At the r²SCAN on a learned potential's paths level, O migration by the vacancy mechanism in monoclinic ZrO2 (P21/c) (charge: -2, path: the easiest that leads in all three directions) shows a migration barrier in all three directions of 1.21 eV.
According to r²SCAN on a learned potential's paths, Vac(Ba) migration in triclinic BaSc2(SeO3)4 (P-1, #2) (ion charge: 2, path: the easiest that leads in all three directions) has a migration barrier in all three directions of 5.62 eV.
At the r²SCAN on a learned potential's paths level, In hopping between interstitial positions in hexagonal YMgIn (P-62m, #189) (path: the easiest that leads in all three directions) shows a migration barrier in all three directions of 1.12 eV.
At the r²SCAN on a learned potential's paths level, Ni hopping between interstitial positions in D019 ZrNi3 (path: the easiest that leads in all three directions) shows a migration barrier in all three directions of 0.39 eV.